First-principles data

Crystal, Case, Functional, Remark, Result
SiH3 adsorbate on tetragonal WSi2(112) (Si termination) precovered with N(CH3)2 at 4.0 nm⁻², 1.24 nm² cell, rev-vdW-DF2, -, "shortest Si_ads–Si_surf distance 2.37 Å; r_max(Si–H), adsorbate-internal bonds 1.50 Å"
SiF3 adsorbed on Si-terminated Mo3Si(110) precovered with 14.8 F per nm², 1.35 nm² cell, rev-vdW-DF2, "the surface itself rearranges; the layer rearranges into a higher form than its reference, and a lower one may exist; the layer has a lower arrangement that the search missed; may include a further rebuilding of the surface", "shortest Si_ads–Si_surf distance 2.39 Å; r_max(F–Si), adsorbate-internal bonds 1.59 Å"
SiH2I adsorbate on tetragonal MoSi2(112) (Si termination) precovered with N(CH3)2 at 4.0 nm⁻², 1.24 nm² cell, rev-vdW-DF2, -, "shortest Si_ads–Si_surf distance 2.38 Å; r_max(Si–H), adsorbate-internal bonds 1.50 Å; r(Si–I) within the adsorbate 2.53 Å"
SiH3 on Si-terminated NiSi2(111) with 8.7 Cl atoms per nm² preadsorbed, 1.15 nm² cell, rev-vdW-DF2, "the surface itself rearranges; the layer rearranges into a higher form than its reference, and a lower one may exist; an adsorbed state may be short-lived", shortest Si_ads–Si_surf distance 2.38 Å; r(Si–H) within the adsorbate 1.49 Å
SiH2CH3 adsorbed on Si-terminated C54-TiSi2(111) precovered with 8.8 Br per nm², 1.36 nm² cell, rev-vdW-DF2, "the surface itself rearranges; the layer rearranges into a higher form than its reference, and a lower one may exist; an adsorbed state may be short-lived; the layer has a lower arrangement that the search missed; the search may have missed a lower arrangement of the layer; may include a further rebuilding of the surface; the layer is metastable", shortest Si_ads–Si_surf distance 2.39 Å; r(C–H) within the adsorbate 1.10 Å; r(C–Si) within the adsorbate 1.88 Å; r(Si–H) within the adsorbate 1.49 Å
SiH3SiH2 adsorbed on Ru/Si-terminated CsCl-type RuSi(110) precovered with 14.4 Si per nm², 0.97 nm² cell, rev-vdW-DF2, the surface itself rearranges, shortest Si_ads–Si_surf distance 2.36 Å; r(Si–H) within the adsorbate 1.50 Å; silicon–silicon bond length in the adsorbate 2.35 Å
SiHI2 on Si-terminated NbSi2(10-12) with 16.3 F atoms per nm² preadsorbed, 1.53 nm² cell, rev-vdW-DF2, the surface itself rearranges; the layer rearranges into a lower form than its reference; the layer has a lower arrangement that the search missed; may include a further rebuilding of the surface, "shortest Si_ads–Si_surf distance 2.40 Å; r_max(I–Si), adsorbate-internal bonds 2.45 Å; r(Si–H) within the adsorbate 1.48 Å"
SiCl3 on the Si-terminated PtSi(011) surface (axes b < a < c) with a precoverage of 5.1 Cl per nm², 1.58 nm² cell, rev-vdW-DF2, "the surface itself rearranges; the layer rearranges into a higher form than its reference, and a lower one may exist", shortest Si_ads–Si_surf distance 2.37 Å; r(Cl–Si) within the adsorbate 2.05 Å